Simulation summary

- α-cristobalite SiO2(101) with 4.9 single silanols per nm², reaction O-Si(SiCl3)Cl2* + iPrOH → O-Si(SiCl3)Cl(OiPr)* + HCl (co-reactant's ligand exchange; following O-H* + Si2Cl6 → O-Si(SiCl3)Cl2* + HCl; the grafted Si is bonded to one O of the surface; SiCl3 = trichlorosilyl), 1.63 nm² cell: r2SCAN+rVV10 theoretical band gap of the thin slab before the reaction step (surface states included) 6.02 eV, theoretical thin-slab band gap including surface states at the transition state 4.81 eV